Simulation summary

| crystal | space group | method | result |
|---|---|---|---|
| ZnPtPd | I4mm, tetragonal | r2SCAN | Pt-site V_zz 5.84 ×10²¹ V/m²; EFG asymmetry (Pt) 0.00 |
| Ba2AuGa2 | C2/c | r2SCAN | Au-site V_zz 20.0 ×10²¹ V/m²; EFG asymmetry (Au) 0.69 |
| CdAuSr | Pnma, orthorhombic | r2SCAN | Au-site V_zz 20.5 ×10²¹ V/m²; EFG asymmetry (Au) 0.79 |
| Mg4AgAu | C2/m | r2SCAN | Au-site V_zz -5.84 ×10²¹ V/m²; EFG asymmetry (Au) 0.90; magnitude of the Au quadrupole coupling constant 77.2 MHz; max. NQR freq. (Au) 43.5 MHz |
| lanthanum platinum borocarbide | I4/mmm, tetragonal | r2SCAN | Pt-site V_zz 21.7 ×10²¹ V/m²; EFG asymmetry (Pt) 0.00 |
| Pd3IrLa6 | P21/c, monoclinic | r2SCAN | Ir-site V_zz 14.3 ×10²¹ V/m²; EFG asymmetry (Ir) 0.27; magnitude of the Ir quadrupole coupling constant 282 MHz; max. NQR freq. (Ir) 143 MHz |
| Ir2TaHfLa | I-4m2, tetragonal | r2SCAN | Hf-site V_zz 27.8 ×10²¹ V/m² |
| Au3Pd2Ca | P6/mmm, hexagonal | r2SCAN | Au-site V_zz 22.8 ×10²¹ V/m²; EFG asymmetry (Au) 0.99; magnitude of the Au quadrupole coupling constant 302 MHz; max. NQR freq. (Au) 174 MHz |